We ran r²SCAN+rVV10 on Be2MgS3 (R3m) and found that its K_0 is 79 GPa.
When Rh3IrO6 (R3) is calculated with r2SCAN, the K_0 is 254 GPa.
We ran r2SCAN on Tl4AgGaTe4 (P-42m) and found that its K_0 is 20 GPa.
When PrBa2AsS2 (I4/mmm) is calculated with r²SCAN+rVV10, the K_0 is 54 GPa.
We ran r²SCAN+rVV10 on MoWSe4 (P-6m2) and found that its K_0 is 51 GPa.
When In4Sc2Na3K3O12 (P-3m1) is calculated with r2SCAN, the K_0 is 106 GPa.
We ran r²SCAN+rVV10 on 2H-WSe2 (P63/mmc) and found that its K_0 is 49 GPa. In experiments on WSe2 (P63/mmc), the bulk modulus is 72 GPa.
When BeHfSi (P-6m2) is calculated with r²SCAN+rVV10, the K_0 is 154 GPa.
We ran r2SCAN on Tc7OsN4 (R3m) and found that its K_0 is 372 GPa.
We ran r2SCAN on CsCl-type InPd and found that its K_0 is 134 GPa.
When HgBiSe (P-3m1) is calculated with r²SCAN+rVV10, the K_0 is 25 GPa.
We ran r2SCAN on Ta2ZrB6 (P6/mmm) and found that its K_0 is 289 GPa.
We ran r2SCAN on Ti2Mg4O3N3 (P-3m1) and found that its K_0 is 201 GPa.
When ThZrRu2 (Fm-3m) is calculated with PBEsol, the K_0 is 159 GPa.
We ran r2SCAN on PtPdTe2 (P-3m1) and found that its K_0 is 113 GPa.
We ran r2SCAN on BaNbO3 (P63/mmc) and found that its K_0 is 156 GPa.